{"formula": "bare MgO(100)", "case": "ligand transfer O* + MoF6 → O-MoF5* + F*, which hands F to a top Mg atom (originally bonded to 5 O), 1.41 nm² cell", "xc": "r2SCAN+rVV10", "Bader charge of the reacting Mg atom at the transition state [e]": 1.76, "Bader charge of the reacting O atom at the transition state [e]": -1.21, "Bader charge of the reacting Mo atom at the transition state [e]": 3.08, "Bader charge of the reacting F atom at the transition state [e]": -0.87}